Formula & Method & Remark & Result \\
\hline
non-crystalline Hf₀.₈₄Mg₀.₁₆OxNy (N/(N+O) = 0.21) & r2SCAN+rVV10 & a learned potential made the glass & harmonic vibrational heat capacity per unit mass at 100 K 0.118 J/g·K; harmonic vibrational heat capacity per unit mass at 150 K 0.175 J/g·K; harmonic vibrational heat capacity per unit mass at 200 K 0.220 J/g·K; harmonic vibrational heat capacity per unit mass at 250 K 0.254 J/g·K; harmonic vibrational heat capacity per unit mass at room temperature 0.279 J/g·K; harmonic vibrational heat capacity per unit mass at 400 K 0.311 J/g·K \\
amorphous Si77Sr14Mg9 oxide & r2SCAN+rVV10 & a learned potential made the glass & harmonic vibrational heat capacity per unit mass at 100 K 0.262 J/g·K; harmonic vibrational heat capacity per unit mass at 150 K 0.396 J/g·K; harmonic vibrational heat capacity per unit mass at 200 K 0.507 J/g·K; harmonic vibrational heat capacity per unit mass at 250 K 0.597 J/g·K; harmonic vibrational heat capacity per unit mass at room temperature 0.673 J/g·K; harmonic vibrational heat capacity per unit mass at 400 K 0.786 J/g·K \\
non-crystalline Te₇₅Se₂₀Ge₅ & r2SCAN+rVV10 & a learned potential made the glass & harmonic vibrational heat capacity per unit mass at 100 K 0.178 J/g·K; harmonic vibrational heat capacity per unit mass at 150 K 0.197 J/g·K; harmonic vibrational heat capacity per unit mass at 200 K 0.205 J/g·K; harmonic vibrational heat capacity per unit mass at 250 K 0.209 J/g·K; harmonic vibrational heat capacity per unit mass at room temperature 0.211 J/g·K; harmonic vibrational heat capacity per unit mass at 400 K 0.213 J/g·K \\
non-crystalline La₂O₃-ZrO₂-GeO₂ (36.1 mol% La₂O₃ and 9.5 mol% GeO₂, balance ZrO₂) & r2SCAN+rVV10 & a learned potential made the glass & harmonic vibrational heat capacity per unit mass at 500 K 0.437 J/g·K; harmonic vibrational heat capacity per unit mass at 600 K 0.448 J/g·K \\
non-crystalline In₂O₃-Ga₂O₃-ZnO-ZrO₂ (31.7 mol% ZnO, 22.2 mol% Ga₂O₃ and 9.5 mol% ZrO₂, balance In₂O₃) & r2SCAN+rVV10 & a learned potential made the glass & harmonic vibrational heat capacity per unit mass at 500 K 0.482 J/g·K; harmonic vibrational heat capacity per unit mass at 600 K 0.496 J/g·K \\
non-crystalline Si₀.₅Te₀.₅O₂ & r2SCAN+rVV10 & a learned potential made the glass & harmonic vibrational heat capacity per unit mass at 500 K 0.574 J/g·K; harmonic vibrational heat capacity per unit mass at 600 K 0.601 J/g·K \\
non-crystalline Ta₂O₅-doped TiO₂ (7.5 mol% Ta₂O₅) & r2SCAN+rVV10 & a learned potential made the glass & harmonic vibrational heat capacity per unit mass at 100 K 0.205 J/g·K; harmonic vibrational heat capacity per unit mass at 150 K 0.330 J/g·K; harmonic vibrational heat capacity per unit mass at 200 K 0.431 J/g·K; harmonic vibrational heat capacity per unit mass at 250 K 0.507 J/g·K; harmonic vibrational heat capacity per unit mass at room temperature 0.564 J/g·K; harmonic vibrational heat capacity per unit mass at 400 K 0.637 J/g·K \\
non-crystalline In₂O₃-Al₂O₃-SnO₂-Ga₂O₃ (14.8 mol% SnO₂, 12 mol% Al₂O₃ and 5.6 mol% Ga₂O₃, balance In₂O₃) & r2SCAN+rVV10 & a learned potential made the glass & harmonic vibrational heat capacity per unit mass at 100 K 0.169 J/g·K; harmonic vibrational heat capacity per unit mass at 150 K 0.248 J/g·K; harmonic vibrational heat capacity per unit mass at 200 K 0.309 J/g·K; harmonic vibrational heat capacity per unit mass at 250 K 0.355 J/g·K; harmonic vibrational heat capacity per unit mass at room temperature 0.388 J/g·K; harmonic vibrational heat capacity per unit mass at 400 K 0.429 J/g·K \\
amorphous Sn80Si12Zn8 oxide & r2SCAN+rVV10 & a learned potential made the glass & harmonic vibrational heat capacity per unit mass at 100 K 0.164 J/g·K; harmonic vibrational heat capacity per unit mass at 150 K 0.246 J/g·K; harmonic vibrational heat capacity per unit mass at 200 K 0.311 J/g·K; harmonic vibrational heat capacity per unit mass at 250 K 0.361 J/g·K; harmonic vibrational heat capacity per unit mass at room temperature 0.398 J/g·K; harmonic vibrational heat capacity per unit mass at 400 K 0.447 J/g·K \\
amorphous Hf62La25Zr13 oxynitride with 31% N & r2SCAN+rVV10 & a learned potential made the glass & harmonic vibrational heat capacity per unit mass at 500 K 0.325 J/g·K; harmonic vibrational heat capacity per unit mass at 600 K 0.334 J/g·K \\
non-crystalline Te₄₀Se₃₄Ge₂₆ & r2SCAN+rVV10 & a learned potential made the glass & harmonic vibrational heat capacity per unit mass at 500 K 0.254 J/g·K; harmonic vibrational heat capacity per unit mass at 600 K 0.255 J/g·K \\
non-crystalline Si₀.₈₉Ca₀.₁₁OxNy (N/(N+O) = 0.27) & r2SCAN+rVV10 & a learned potential made the glass & harmonic vibrational heat capacity per unit mass at 100 K 0.239 J/g·K; harmonic vibrational heat capacity per unit mass at 150 K 0.387 J/g·K; harmonic vibrational heat capacity per unit mass at 200 K 0.515 J/g·K; harmonic vibrational heat capacity per unit mass at 250 K 0.624 J/g·K; harmonic vibrational heat capacity per unit mass at room temperature 0.716 J/g·K; harmonic vibrational heat capacity per unit mass at 400 K 0.855 J/g·K \\
non-crystalline Te₄₉Si₃₃Se₁₈ & r2SCAN+rVV10 & a learned potential made the glass & harmonic vibrational heat capacity per unit mass at 500 K 0.280 J/g·K; harmonic vibrational heat capacity per unit mass at 600 K 0.283 J/g·K \\
non-crystalline Te₄₇Ge₃₁As₁₂Se₁₀ & r2SCAN+rVV10 & a learned potential made the glass & harmonic vibrational heat capacity per unit mass at 100 K 0.189 J/g·K; harmonic vibrational heat capacity per unit mass at 150 K 0.218 J/g·K; harmonic vibrational heat capacity per unit mass at 200 K 0.231 J/g·K; harmonic vibrational heat capacity per unit mass at 250 K 0.238 J/g·K; harmonic vibrational heat capacity per unit mass at room temperature 0.242 J/g·K; harmonic vibrational heat capacity per unit mass at 400 K 0.246 J/g·K \\
non-crystalline B₂O₃-SiO₂ (36.1 mol% B₂O₃, balance SiO₂) & r2SCAN+rVV10 & a learned potential made the glass & harmonic vibrational heat capacity per unit mass at 500 K 1.08 J/g·K; harmonic vibrational heat capacity per unit mass at 600 K 1.16 J/g·K \\
an amorphous solid of 70.5% SiO2, 10.4% CaO, 13.2% Na2O, 5.9% MgO by moles & r2SCAN+rVV10 & a learned potential made the glass & harmonic vibrational heat capacity per unit mass at 100 K 0.322 J/g·K; harmonic vibrational heat capacity per unit mass at 150 K 0.481 J/g·K; harmonic vibrational heat capacity per unit mass at 200 K 0.605 J/g·K; harmonic vibrational heat capacity per unit mass at 250 K 0.705 J/g·K; harmonic vibrational heat capacity per unit mass at room temperature 0.786 J/g·K; harmonic vibrational heat capacity per unit mass at 400 K 0.906 J/g·K \\
amorphous Si60Ba40 oxide & r2SCAN+rVV10 & a learned potential made the glass & harmonic vibrational heat capacity per unit mass at 500 K 0.556 J/g·K; harmonic vibrational heat capacity per unit mass at 600 K 0.584 J/g·K \\
amorphous As26In17Se57 & r2SCAN+rVV10 & a learned potential made the glass & harmonic vibrational heat capacity per unit mass at 500 K 0.292 J/g·K; harmonic vibrational heat capacity per unit mass at 600 K 0.294 J/g·K \\
non-crystalline Si₀.₁₅C₀.₈₅ (ρ = 2.808 g/cm³) & r2SCAN+rVV10 & a learned potential made the glass & harmonic vibrational heat capacity per unit mass at 500 K 1.15 J/g·K; harmonic vibrational heat capacity per unit mass at 600 K 1.28 J/g·K \\
non-crystalline Zn₀.₇₇Sn₀.₂₃O₁.₂₃ & r2SCAN+rVV10 & a learned potential made the glass & harmonic vibrational heat capacity per unit mass at 100 K 0.212 J/g·K; harmonic vibrational heat capacity per unit mass at 150 K 0.302 J/g·K; harmonic vibrational heat capacity per unit mass at 200 K 0.369 J/g·K; harmonic vibrational heat capacity per unit mass at 250 K 0.419 J/g·K; harmonic vibrational heat capacity per unit mass at room temperature 0.454 J/g·K; harmonic vibrational heat capacity per unit mass at 400 K 0.497 J/g·K \\
non-crystalline Te₃₀Ge₂₈Se₂₂Si₂₀ & r2SCAN+rVV10 & a learned potential made the glass & harmonic vibrational heat capacity per unit mass at 100 K 0.201 J/g·K; harmonic vibrational heat capacity per unit mass at 150 K 0.241 J/g·K; harmonic vibrational heat capacity per unit mass at 200 K 0.263 J/g·K; harmonic vibrational heat capacity per unit mass at 250 K 0.276 J/g·K; harmonic vibrational heat capacity per unit mass at room temperature 0.284 J/g·K; harmonic vibrational heat capacity per unit mass at 400 K 0.293 J/g·K \\
a-Fe₇₂Co₁₇P₁₁ & r2SCAN & a learned potential made the glass; some cells are partly ordered & harmonic vibrational heat capacity per unit mass at 500 K 0.449 J/g·K; harmonic vibrational heat capacity per unit mass at 600 K 0.454 J/g·K \\
non-crystalline Si₀.₅₅H₀.₄₅ (ρ = 1.650 g/cm³) & r2SCAN+rVV10 & a learned potential made the glass & harmonic vibrational heat capacity per unit mass at 100 K 0.362 J/g·K; harmonic vibrational heat capacity per unit mass at 150 K 0.550 J/g·K; harmonic vibrational heat capacity per unit mass at 200 K 0.714 J/g·K; harmonic vibrational heat capacity per unit mass at 250 K 0.846 J/g·K; harmonic vibrational heat capacity per unit mass at room temperature 0.947 J/g·K; harmonic vibrational heat capacity per unit mass at 400 K 1.09 J/g·K \\
a-Mo₀.₆W₀.₄ & r2SCAN & a learned potential made the glass; some cells are partly ordered & harmonic vibrational heat capacity per unit mass at 100 K 0.127 J/g·K; harmonic vibrational heat capacity per unit mass at 150 K 0.157 J/g·K; harmonic vibrational heat capacity per unit mass at 200 K 0.170 J/g·K; harmonic vibrational heat capacity per unit mass at 250 K 0.177 J/g·K; harmonic vibrational heat capacity per unit mass at room temperature 0.181 J/g·K; harmonic vibrational heat capacity per unit mass at 400 K 0.185 J/g·K \\
non-crystalline HfO₂-Lu₂O₃-La₂O₃ (18.7 mol% Lu₂O₃ and 14.7 mol% La₂O₃, balance HfO₂) & r2SCAN+rVV10 & a learned potential made the glass & harmonic vibrational heat capacity per unit mass at 500 K 0.318 J/g·K; harmonic vibrational heat capacity per unit mass at 600 K 0.326 J/g·K \\
a-Co₇₁Ta₂₀Zr₉ & r2SCAN & a learned potential made the glass & harmonic vibrational heat capacity per unit mass at 500 K 0.282 J/g·K; harmonic vibrational heat capacity per unit mass at 600 K 0.284 J/g·K \\
amorphous Hf55Y36Al9 oxide & r2SCAN+rVV10 & a learned potential made the glass & harmonic vibrational heat capacity per unit mass at 500 K 0.385 J/g·K; harmonic vibrational heat capacity per unit mass at 600 K 0.398 J/g·K \\
non-crystalline HfO₂-SiO₂-Al₂O₃ (38.6 mol% SiO₂ and 13.6 mol% Al₂O₃, balance HfO₂) & r2SCAN+rVV10 & a learned potential made the glass & harmonic vibrational heat capacity per unit mass at 100 K 0.150 J/g·K; harmonic vibrational heat capacity per unit mass at 150 K 0.233 J/g·K; harmonic vibrational heat capacity per unit mass at 200 K 0.301 J/g·K; harmonic vibrational heat capacity per unit mass at 250 K 0.356 J/g·K; harmonic vibrational heat capacity per unit mass at room temperature 0.399 J/g·K; harmonic vibrational heat capacity per unit mass at 400 K 0.460 J/g·K \\
non-crystalline Se₃₅Te₃₃Ge₃₂ & r2SCAN+rVV10 & a learned potential made the glass & harmonic vibrational heat capacity per unit mass at 500 K 0.264 J/g·K; harmonic vibrational heat capacity per unit mass at 600 K 0.265 J/g·K \\